Calculated properties

formula, symmetry, system, functional, remark, result
the reaction CH3C(CH2)NC(CH2)NC(CH2)CH3* → CH3C(CH)NC(CH2)NC(CH2)CH3* + H* on Al/Cu-terminated η2-CuAl(001) (axes b < c < a), -, -, rev-vdW-DF2, this method missed its lab check, activation energy from the adsorbed reactant 1.05 eV
the reaction SiHI* → SiI* + H* on Co/Si-terminated CoSi2(110), -, -, rev-vdW-DF2, this method missed its lab check, activation energy from the adsorbed reactant 0.29 eV
nickel monosilicide (NiSi), Pnma, "randomly distributed substitutional Ir on Ni sites, c = 3.1/100 per lattice site, or 6% relative to Ni sites only", LDA on PBEsol geometries, -, density of states at the Fermi level 0.27 states/(eV atom)
Sn on In's site with added F near the interface of amorphous HfO2 on amorphous In2O3, -, 6.6 Å into the amorphous In2O3 from interface 1, r²SCAN, one site in one model; a metastable level in HSE06; the glass itself may hold the carrier; the passivant doesn't stay bonded at the defect; includes a wider rearrangement of the stack; the same calculation in HSE06 missed its lab check, defect level (+1/0) above EV of a-In2O3 0.22 eV
magnesium aluminate (MgAl2O4), Fd-3m, "spinel lattice, [1-10] shear in the (111) plane, with all other stresses relaxed", r²SCAN, this method missed its lab check; in r2SCAN an instability sets in before the peak, ideal shear strength (ISS) taken as the first peak in true stress 18.8 GPa; ratio of ideal shear strength to shear modulus 0.241
"H (isolated adatom) on TaN (cubic phase, bare (100) surface, distorted)", -, -, RPBE, "not checked against measurements; a soft, vacancy-free slab, unlike the real crystal", "adatom adsorption energy E_ads (gas-phase atom as zero, negative if bound) -2.653 eV"
hafnium nitride (HfN), Fm-3m, "randomly distributed substitutional Cu on Hf sites, c = 12.0/100 per lattice site, or 24% relative to Hf sites only", r²SCAN on PBEsol geometries, the lattice partly rebuilt itself on relaxing; not fully relaxed, density of states at the Fermi level 0.14 states/(eV atom)
Ir(hfac)(CO)2* → Ir(hfac)(CO)* + CO* on Ir(111) with 11.2 Al atoms nm⁻² preadsorbed, -, "1.61 nm² cell, hfac: hexafluoroacetylacetonate", rev-vdW-DF2, this method missed its lab check on clean surfaces' barriers; the surface itself rearranges; it may split as it lands; the search may have missed a lower arrangement of the layer, activation energy from the adsorbed reactant 0.90 eV
3C-gallium phosphide, -, "Mg_Ga-Cd_Ga pair, lowest-energy configuration for each charge state", DD-r²SCAN, not checked against measurements, "min eig(Pij), elastic dipole tensor, q = -1, EF − E_VBM = 0 (positive for expansion) 3.5 eV; elastic dipole P_mid (intermediate eigenvalue, positive for outward expansion of the crystal), charge -1, EF = VBM 11.7 eV; largest principal elastic dipole component, q = -1, Fermi level referenced to and set at the VBM (positive sign for lattice dilation) 12.3 eV"
monoclinic HfO2, P21/c, "S on O's site next to interstitial Cu, in its lowest form at each charge", r²SCAN, not checked against measurements, "defect relaxation volume in charge state -1 at EF = E_VBM 22.1 Å^3; charge-state -1 relaxation volume, Fermi level pinned to the conduction band edge 21.3 Å^3; slope of defect formation energy vs. (001) biaxial tensile strain, charge state -1, Fermi level at VBM -246 meV/%; strain derivative of the defect formation energy under uniaxial tension along [100], charge state -1, Fermi level at the VBM -193 meV/%"
the fifth transition state in the aqueous cleavage of the Ge-N bond of GeF3-NHGe(OH)3 (a cluster model of the oxidised surface of a nitride of Ge) by OH⁻, -, "3 further explicit waters, etchant at 1 mol/L, associative path; at this point: Ge-N breaks", B3LYP-D4/C-PCM, -, r(Ge–N_leaving) 3.081 angstrom; imaginary frequency magnitude 59 1/cm
non-crystalline In–Ga–Zn oxide with [In]:[Ga]:[Zn] = 3:1:1, -, "In atom (bonded to 5 O at 2.04 to 2.29 Å), defect-free quenched configuration #8", r²SCAN with semicore states, "such values missed their lab check, which had only other elements; a learned potential made the glass", ¹¹⁵In quadrupolar coupling constant C_Q -224 MHz